Task: estimate the ωB97M-V/SMD//B3LYP-D4 result for the second transition state in the aqueous oxidation of the Si-Si bond of SiH(SiH3)F-SiH3 (a cluster model of silicon) by H2O2 with HCl (3 further explicit waters, etchant at 1 mol/L, its parts already together, multistep oxidation; at this point: 2 Si-O bonds form, Si-Si breaks, O-O breaks and H transfer).
Answer: Si–Si(leaving group) Wiberg bond index 0.77, central Si atomic charge (IAO) 0.85 e, IAO charge on the leaving Si 0.37 e and Si-O WBO (bond being formed) 0.05